Compound, Space group, Method, Result
V6InGa, Pm-3, r2SCAN meta-GGA, interband contribution to ε_2 at 3 eV 20; interband contribution to ε_2 at 5 eV 9.0
WCrAl2, P4mm, r2SCAN meta-GGA, interband contribution to ε_2 at 3 eV 33; interband contribution to ε_2 at 5 eV 13
TiV2W, P4/mmm, r2SCAN meta-GGA, interband contribution to ε_2 at 0.5 eV 70; interband contribution to ε_2 at 0.75 eV 51; interband contribution to ε_2 at 1 eV 36; interband contribution to ε_2 at 1.25 eV 23; interband contribution to ε_2 at 1.5 eV 21; interband contribution to ε_2 at 2 eV 20
ZrRh2, C2/m, r2SCAN meta-GGA, interband contribution to ε_2 at 0.5 eV 83; interband contribution to ε_2 at 0.75 eV 45; interband contribution to ε_2 at 1 eV 33; interband contribution to ε_2 at 1.25 eV 30; interband contribution to ε_2 at 1.5 eV 28; interband contribution to ε_2 at 2 eV 24
orthorhombic LaZr4N6, #63, r2SCAN meta-GGA, interband contribution to ε_2 at 0.5 eV 9.1; interband contribution to ε_2 at 0.75 eV 17; interband contribution to ε_2 at 1 eV 8.6; interband contribution to ε_2 at 1.25 eV 5.5; interband contribution to ε_2 at 1.5 eV 1.4; interband contribution to ε_2 at 2 eV 0.80
tetragonal Ti4Mn3Al, #123, r2SCAN meta-GGA, interband contribution to ε_2 at 3 eV 24; interband contribution to ε_2 at 5 eV 8.3
hexagonal LaAg3, #194, r2SCAN meta-GGA, interband contribution to ε_2 at 3 eV 4.7; interband contribution to ε_2 at 5 eV 8.8
cubic Fe2AlSi, #225, r2SCAN meta-GGA, interband contribution to ε_2 at 0.5 eV 6.7; interband contribution to ε_2 at 0.75 eV 3.9; interband contribution to ε_2 at 1 eV 3.4; interband contribution to ε_2 at 1.25 eV 5.1; interband contribution to ε_2 at 1.5 eV 8.8; interband contribution to ε_2 at 2 eV 17
cubic MnNiCuAl, #216, r2SCAN meta-GGA, interband contribution to ε_2 at 0.5 eV 20; interband contribution to ε_2 at 0.75 eV 12; interband contribution to ε_2 at 1 eV 15; interband contribution to ε_2 at 1.25 eV 15; interband contribution to ε_2 at 1.5 eV 7.5; interband contribution to ε_2 at 2 eV 9.9
monoclinic Sc2Pd3Ag4, #12, r2SCAN meta-GGA, interband contribution to ε_2 at 0.5 eV 61; interband contribution to ε_2 at 0.75 eV 32; interband contribution to ε_2 at 1 eV 25; interband contribution to ε_2 at 1.25 eV 18; interband contribution to ε_2 at 1.5 eV 12; interband contribution to ε_2 at 2 eV 15
hexagonal Sc3Mg3Pd2Au, #189, r2SCAN meta-GGA, interband contribution to ε_2 at 3 eV 7.1; interband contribution to ε_2 at 5 eV 4.6
orthorhombic ScPd2Ge, #63, r2SCAN meta-GGA, interband contribution to ε_2 at 0.5 eV 29; interband contribution to ε_2 at 0.75 eV 46; interband contribution to ε_2 at 1 eV 26; interband contribution to ε_2 at 1.25 eV 24; interband contribution to ε_2 at 1.5 eV 23; interband contribution to ε_2 at 2 eV 18
tetragonal ordered Hf0.5Ti0.5In, #123, r2SCAN meta-GGA, interband contribution to ε_2 at 3 eV 15; interband contribution to ε_2 at 5 eV 12
orthorhombic BaCu2AlSe4, #23, r²SCAN+rVV10, interband contribution to ε_2 at 3 eV 1.8; interband contribution to ε_2 at 5 eV 6.6
hexagonal Zr2Sb, #189, r2SCAN meta-GGA, interband contribution to ε_2 at 0.5 eV 42; interband contribution to ε_2 at 0.75 eV 36; interband contribution to ε_2 at 1 eV 29; interband contribution to ε_2 at 1.25 eV 42; interband contribution to ε_2 at 1.5 eV 39; interband contribution to ε_2 at 2 eV 19
tetragonal CaPd7Bi2, #139, r2SCAN meta-GGA, interband contribution to ε_2 at 3 eV 12; interband contribution to ε_2 at 5 eV 5.9
tetragonal Mg2TiCo5B2, #127, r2SCAN meta-GGA, interband contribution to ε_2 at 3 eV 14; interband contribution to ε_2 at 5 eV 8.6
orthorhombic Pr2Ni7P4, #31, r2SCAN meta-GGA, interband contribution to ε_2 at 0.5 eV 86; interband contribution to ε_2 at 0.75 eV 44; interband contribution to ε_2 at 1 eV 32; interband contribution to ε_2 at 1.25 eV 24; interband contribution to ε_2 at 1.5 eV 21; interband contribution to ε_2 at 2 eV 16
monoclinic Ca2LaAu2, #11, r2SCAN meta-GGA, interband contribution to ε_2 at 3 eV 5.1; interband contribution to ε_2 at 5 eV 4.8
Ba3Nb2O7, Cmmm, r²SCAN+rVV10, interband contribution to ε_2 at 0.5 eV 0.95; interband contribution to ε_2 at 0.75 eV 8.9; interband contribution to ε_2 at 1 eV 17; interband contribution to ε_2 at 1.25 eV 2.9; interband contribution to ε_2 at 1.5 eV 1.7; interband contribution to ε_2 at 2 eV 0.69
tetragonal Ag2VSe4, #111, r²SCAN+rVV10, interband contribution to ε_2 at 3 eV 5.3; interband contribution to ε_2 at 5 eV 5.6
Y2Pd2In, P4/mbm, r2SCAN meta-GGA, interband contribution to ε_2 at 0.5 eV 81; interband contribution to ε_2 at 0.75 eV 63; interband contribution to ε_2 at 1 eV 33; interband contribution to ε_2 at 1.25 eV 22; interband contribution to ε_2 at 1.5 eV 15; interband contribution to ε_2 at 2 eV 14
tetragonal Rb3Sb2OCl10, #139, r²SCAN+rVV10, interband contribution to ε_2 at 3 eV 0.49; interband contribution to ε_2 at 5 eV 0.89
tetragonal Y2Pt4Al3Ge, #115, r2SCAN meta-GGA, interband contribution to ε_2 at 3 eV 9.5; interband contribution to ε_2 at 5 eV 8.0
orthorhombic CaPd3Au, #74, r2SCAN meta-GGA, interband contribution to ε_2 at 3 eV 9.8; interband contribution to ε_2 at 5 eV 5.1
cubic MgTiAg2, #225, r2SCAN meta-GGA, interband contribution to ε_2 at 3 eV 11; interband contribution to ε_2 at 5 eV 11
orthorhombic Sr2MgIrGa2, #72, r2SCAN meta-GGA, interband contribution to ε_2 at 3 eV 9.0; interband contribution to ε_2 at 5 eV 4.6
tetragonal HfZr2AuN, #123, r2SCAN meta-GGA, interband contribution to ε_2 at 3 eV 15; interband contribution to ε_2 at 5 eV 6.1
tetragonal Ba3Ir2O7, #139, r2SCAN meta-GGA, interband contribution to ε_2 at 3 eV 2.7; interband contribution to ε_2 at 5 eV 2.7
monoclinic Ti3Nb2C4, #12, r2SCAN meta-GGA, interband contribution to ε_2 at 0.5 eV 46; interband contribution to ε_2 at 0.75 eV 31; interband contribution to ε_2 at 1 eV 29; interband contribution to ε_2 at 1.25 eV 24; interband contribution to ε_2 at 1.5 eV 23; interband contribution to ε_2 at 2 eV 22
orthorhombic Ta3GeB, #63, r2SCAN meta-GGA, interband contribution to ε_2 at 3 eV 15; interband contribution to ε_2 at 5 eV 11
tetragonal MgHfZr, #129, r2SCAN meta-GGA, interband contribution to ε_2 at 3 eV 14; interband contribution to ε_2 at 5 eV 5.5